DFT results

## AlHgCa2 (#123)
r2SCAN, for the best-conducting or the mean polarisation results
Epl of the lowest plasmon mode (best-conducting or average polarization): 9.53 eV

## SrCu2P2 (I4/mmm)
DFT (r2SCAN) results
heat of formation: -0.64 eV/atom

## Na3Sn2Bi (P4/mmm)
r2SCAN+rVV10 results
magnetic moment per atom: 0.00 μB per atom

## half-Heusler RhHfSb
DFT (r2SCAN) results
electron DOS mass: 3.45 mₑ
minimum directional electron effective mass: 1.29 mₑ
electron effective mass in the heaviest direction: 1.29 mₑ
CB to CB+1 separation ΔE at the CBM k-point: 0.43 eV
m*_DOS,h: 1.69 mₑ
lowest hole effective mass in any crystal direction: 0.50 mₑ

## Zn3Ba2As2O2 (#139)
DFT (r2SCAN) results
mass density: 6.26 g cm⁻³
energy relative to competing phases: 6 meV/atom
cohesive energy: 3.68 eV/atom

## RbB2F7 (#5)
r2SCAN+rVV10 results
B0: 14 GPa
rigidity modulus: 4 GPa
modulus of elasticity: 12 GPa

## RbBaLaTi3O9 (Cm)
DFT (r2SCAN) results
average volume per atom: 12.6 Å3/atom

## YGe (#62)
DFT (r2SCAN) results
magnetic moment per atom: 0.00 μB per atom

## Ti4Pt3 (P4/mmm), wavelength: 633, thickness: 10
DFT (PBEsol) results
smallest eigenvalue of the plasma frequency tensor: 2.87 eV
spectral reflectance at 633 nm: 61 %
negative of the ratio of the real to the imaginary part of the permittivity at 633 nm: 0.43
L* colour parameter: 78
color coordinate a*: 5
CIELAB yellow-blue coordinate b*: 4

## LiWO3(OH)·H2O (#4)
hybrid DFT (HSE06) results
computed Eg^dir: 3.79 eV

## CaLi6Br8 (#225)
DFT (r2SCAN) results
heat of formation: -1.83 eV/atom

## Bi3LiS5 (#12)
r2SCAN, of the electrons alone, at long wavelengths results
birefringence δ: 0.515
optical index n: 3.367